Calculated properties

Q: What does r²SCAN+rVV10 give for one adsorbed H atom on an Zn(0001) substrate?
A: The shortest distance to an Zn atom at the transition state of the lowest-barrier hop is 1.60 Å, the adatom height at the transition state of the easiest hop, relative to the clean surface's outermost atom is 1.96 Å, the QTAIM (Bader) charge at the saddle point of the lowest-barrier hop is -0.37 e and the magnitude of the adatom's Hirshfeld magnetic moment (spin only) at the easiest hop's transition state is 0.00 μB.

Task: estimate the DD-PBE0 on HSE06 geometries result for Pd on the Al site in wurtzite AlN (charge 0, spin 3/2, about C3v symmetry, nucleus: Al with 4 N at 1.88 to 1.89 Å, 3.11 Å from the atom with the most spin, mean of 3 alike).
Answer: ²⁷Al quadrupolar coupling constant 2.19 MHz and Voronoi atomic spin population ρ 0.006 electrons

Q: What does HISS give for (O2)_i in amorphous In–Ga–Zn–O (In:Ga:Zn = 2:1:3) (averaged over sites bordering voids, Fermi level at the bottom of the conduction band, O2 gas as reference) (remark: a learned potential made the glass; not checked against measurements, and a related check on crystals missed; without dispersion)?
A: The energy required to form the defect in charge state -1 is 0.35 eV.

Task: estimate the PBEsol (partly with r²SCAN force constants) + T-matrix result for Ni on Sn's site in rutile SnO2 (P42/mnm) (neutral) (remark: not checked against measurements).
Answer: lowest resonant phonon-scattering frequency, sharp or broad, from the scattering phase shifts 4.2 THz

Task: estimate the harmonic transition-state theory on RPBE//rev-vdW-DF2 result for the reaction Ru(acac)2(CO)2* → Ru(CH3C(O)CHC(CH2)O)(acac)(CO)2* + H* on Ru(0001) precovered with 12.6 Si per nm² (1.59 nm² cell, acac: acetylacetonate) (remark: the layer has a lower arrangement that the search missed; the search may have missed a lower arrangement of the layer; DFT didn't follow the whole path; may be too fast, as any rise to the separated fragments isn't counted).
Answer: log₁₀ of the surface reaction probability per collision from the gas phase at 300 °C -30.0

Task: estimate the r²SCAN+rVV10 result for Ba/Mo co-doped orthorhombic Pbcn HfO2 with 6.25% Ba and 6.25% Mo on the cation sites (cell and ions relaxed to zero stress, single Hf28Ba2Mo2O64 SQS cell) (remark: not checked against measurements).
Answer: smallest of the three pseudocubic lattice parameters 4.987 Å, intermediate-length cell edge in the pseudocubic setting 5.170 Å and maximum pseudocubic lattice parameter 5.658 Å

Q: What does RPBE on rescaled r²SCAN geometries give for F at a vacancy trap on the Ru sublattice of RuTi (Pm-3m, no. 221) (F coordinated by 1 Ru and 4 Ti, vacancy formation energy included, F referenced to F2 gas and removed Ru to elemental Ru) (remark: not checked against measurements)?
A: The solution energy without ZPE correction is 0.30 eV and the ΔE_sol (with r2SCAN ZPE correction) is 0.33 eV.

Q: What does RPBE ΔSCF on r²SCAN+rVV10 geometries give for a Si atom (bonded to N and 3 C) of intact adsorbed SiMe3(NMe2) on bare Cu(100) (coverage 0.99 per nm²) (remark: not checked against measurements; the hole is probably overscreened in this small cell)?
A: The core-level Si 2p3/2 binding-energy shift (relative to Si bonded to N and 3 C in gaseous SiMe3(NMe2), after adding the adsorbate-free surface's work function) is -0.19 eV.

Task: estimate the LAK on r²SCAN geometries result for R3m InGaZnO4 with 11.1% of the Ga atoms replaced by Te (1.4×10²¹ cm⁻³) (crystalline, Ga and Zn in distinct layers, ordered neutral dopants, lattice constants fixed at pristine r2SCAN values, dopant site symmetry m, SOC neglected) (remark: not checked against measurements; another form is close in energy, and other methods may prefer it).
Answer: calculated mean energy of the 2nd-lowest spin-majority impurity band within the band gap above the VB edge 1.54 eV, calculated lower edge of the second-lowest majority-spin in-gap impurity band relative to the valence band maximum 1.49 eV, calculated E_top of the second-lowest majority-spin gap impurity band, referenced to EV 1.58 eV, filling fraction of the second-lowest in-gap impurity band in the majority-spin channel 100 %, Te weight of the second-lowest majority-spin in-gap impurity band 50 % and share of the second-lowest majority-spin intragap impurity band carried by the host atoms adjacent to the Te dopant 32 %

Task: estimate the HSE06 on r²SCAN geometries result for a Zn atom (bonded to 4 O at 1.92 to 2.07 Å) in InGaZnO4 quenched into the amorphous state at 3 K ps⁻¹ (pristine, quenched model 6) (remark: such values missed their lab check; a learned potential made the glass).
Answer: zinc-67 quadrupolar coupling C_Q 22.1 MHz

Task: estimate the HSE06 on r²SCAN geometries result for a Ga atom (bonded to 4 O; 3.58 Å from the defect) at interstitial H (charge -1; as a hydroxyl; nearest metals Ga at 2.2 Å, Ga at 2.5 Å, Zn at 2.6 Å, Zn at 2.6 Å and Zn at 2.9 Å) in amorphous Ga-Zn-O with Ga:Zn = 1:5 (remark: such values missed their lab check; a learned potential made the glass; it may ionize in a larger cell; metals trap two of the electrons, and in HSE06 such forms are almost never as stable as charge +1).
Answer: NQCC C_Q for Ga-71 -17.0 MHz

Task: estimate the r2SCAN meta-GGA result for antipolar Pbca-Hf0.25Zr0.75O2 with 3.12% of the host cations replaced by germanium (cell and ions relaxed to zero stress, single Zr24Hf7GeO64 SQS cell) (remark: not checked against measurements).
Answer: smallest of the three pseudocubic lattice parameters 5.031 Å, intermediate-length cell edge in the pseudocubic setting 5.082 Å and maximum pseudocubic lattice parameter 5.246 Å

Q: What does HSE06 on r²SCAN+rVV10 geometries give for GaN, layered hexagonal, buckling suppressed by constraint, cation-site dopants Be (8.33%) and Hf (8.33%) (cell and ions relaxed to zero stress, single Ga40Be4Hf4N48 SQS cell) (remark: this method missed its lab check)?
A: The calculated E_gap (counting any defect levels) is 2.66 eV.

Q: What does RPBE//r²SCAN+rVV10 give for the etch step (*O)SiF3 + HF(g) + NH3(g) → *OH + NH3(g) + SiF4(g) (HF breaking the last Si-O back bond, with NH3 as the proton's relay; once the site has reacted with 2 HF) on SiO2(101) (α-cristobalite) with a surface hydroxyl density of 4.9 nm⁻² in the form of single silanols (A = 1.63 nm² per surface cell) (remark: not checked against measurements; a proton is already shared or passed in the adsorbed state)?
A: The combined adsorption energy of the two reactant molecules before reaction (negative = exothermic) is -0.85 eV.

Q: What does LAK on r²SCAN geometries give for cubic ZnS (F-43m) with Ga on 3.12% of the Zn sites (8.0×10²⁰ cm⁻³) (periodic array of neutral dopants, at the undoped r2SCAN lattice, no spin-orbit coupling) (remark: not checked against measurements)?
A: The total magnetic moment per dopant is 1 μB, the on-site magnetic moment of gallium is 0.34 μB and the magnetization on the sites adjacent to Ga is 0.37 μB.

Task: estimate the RPBE result for Ru substituting for Al at the Σ5 (210)[001] symmetric tilt grain boundary in CsCl-type RuAl (0.84 solute atoms per nm²) (remark: not checked against measurements).
Answer: segregation energy at the most favourable site relative to the corresponding bulk RuAl site, negative if bound -0.65 eV

Q: What does r²SCAN on r²SCAN+rVV10 geometries give for a C atom (in C2F3O2; bonded to 3 F and C) of the adsorbed product of the step OH* + CF3COOH → O2CCF3* + H2O on hydroxylated bixbyite Y2O3(111) surface with 3.1 bridging OH groups per nm² (at a coverage of 0.52/nm²) (remark: the product may have lower forms; less sure, as electrons probably drifted into a level that the hole pulls down)?
A: The Bader charge of C with the core hole (hole charge included) is 0.90 e and the adsorbate's uptake of Bader electrons in response to core ionisation (overstates the charge transfer) is 0.20.

Q: What does r²SCAN+rVV10//rev-vdW-DF2 give for SiH3N(CH3)2 adsorbed on Si-terminated MnP-type RhSi(011) (axes b < a < c) precovered with 3.8 PF3 per nm² (lateral cell area: 1.58 nm²) (remark: the same calculation in rev-vdW-DF2 missed its lab check on clean surfaces; the layer rearranges into a higher form than its reference, and a lower one may exist; an adsorbed state may be short-lived; it may split as it lands)?
A: The E_ads (negative if bound) is -1.10 eV and the adsorption energy difference from the bare surface (positive if weaker) is 0.89 eV.

Task: estimate the r²SCAN+rVV10 result for the reaction O-H* + In(NMe2)3 → O-In(NMe2)2* + HNMe2 (first ligand exchange) on α-Al2O3(0001) hydroxylated to 15.3 bridging OH/nm² (lateral cell size 1.37 nm²) (remark: charges from the smooth valence density).
Answer: effective Bader charge at the TS geometry of the H atom taking part in the reaction 0.58 e, effective Bader charge at the TS geometry of the In atom taking part in the reaction 1.73 e and effective Bader charge at the TS geometry of the N atom taking part in the reaction -1.23 e

Task: estimate the r2SCAN meta-GGA result for an O atom (bonded to 2 Ga and 1 Zn; 3.63 Å from the defect) at an O vacancy holding one H (charge +1; as H on metal; the missing O was bonded to 2 Ga and 1 Zn; nearest metals Ga at 1.8 Å, Zn at 2.0 Å, Ga at 2.8 Å, Zn at 3.3 Å and Ga at 3.5 Å) in amorphous In-Ga-Zn-O (In:Ga:Zn = 1:3:2) (remark: such values missed their lab check; a learned potential made the glass; includes a lasting rearrangement of the glass).
Answer: C_Q(¹⁷O) 5.71 MHz and ηQ 0.52

Task: estimate the HSE06 hybrid DFT result for a complex of Lu on the Hf site and C on the O site in m-HfO2 (charge +2, spin 1/2, on the O site with 3 Hf at a mean 2.08 Å, about C1 symmetry, nucleus: C with 2 O at 1.37 to 1.41 Å, 2 Hf at 2.30 to 2.50 Å and 1 Lu at 2.65 Å, part of the defect and with the most spin).
Answer: smallest-magnitude principal component of the carbon-13 HFC tensor 21.3 MHz, A(¹³C) principal value (second largest in magnitude) 24.3 MHz, principal ¹³C hyperfine coupling constant of largest magnitude 201 MHz and part of the ¹³C hyperfine constant a_iso due to core-electron spin polarization -65.7 MHz

Q: What does TASK give for carbon on the oxygen site near the interface of a-HfO2 on a-InGaZnO4 (in the amorphous InGaZnO4, 3.7 Å away from interface 2) (remark: one site in one model; a metastable level in HSE06; the glass itself may hold the carrier; includes a wider rearrangement of the stack; an unsure charge correction; the same calculation in HSE06 missed its lab check)?
A: The E(+5/+4) − EV, with EV of amorphous InGaZnO4 is 0.48 eV.

Q: What does r²SCAN+rVV10//rev-vdW-DF2 give for Mo(C6H6)(CO)3* → Mo(cyclo[CCHCHCHCHCH])(CO)3* + H* on NH-precovered Mo(110) (9.1 NH/nm²) (lateral cell area: 1.75 nm²) (remark: the same calculation in rev-vdW-DF2 missed its lab check on clean surfaces' barriers; the barrier may be too high, as the path starts above the reactants' lowest state; counts from the reactant's rearranged layer; the top may be too high, as its layer is in a higher form than the reactant's; it binds differently on the clean surface)?
A: The ΔETS relative to the clean surface (gas-phase reference for both) is 1.92 eV.

Q: What does optB86b-vdW on r²SCAN geometries give for Rh on the Ta site in Ta4N5 (I4/m, no. 87) (chemical potentials bounded by the elemental phases or spontaneous vacancy formation, competing compounds not considered) (remark: not checked against measurements)?
A: The solution energy of Rh under Ta-rich conditions, relative to bulk Rh is 4.78 eV and the solution energy of Rh under N-rich conditions, relative to bulk Rh is 2.22 eV.